Simulation summary

SiO2(101) (α-cristobalite, 4.9 single SiOH/nm²), butanethiol adsorbed, supercell area of 1.63 nm²; transition-state theory on r2SCAN+rVV10 (remark: not checked against measurements); Arrhenius E_des for intact molecular desorption at 250 °C 0.59 eV; log10(ν_des / s⁻¹) for desorption of the intact molecule at 250 °C 17.5; 150 °C rate constant for desorption as the intact molecule, as log10(k/s⁻¹) 10.4; 250 °C rate constant for desorption as the intact molecule, as log10(k/s⁻¹) 11.8; 350 °C rate constant for desorption as the intact molecule, as log10(k/s⁻¹) 12.7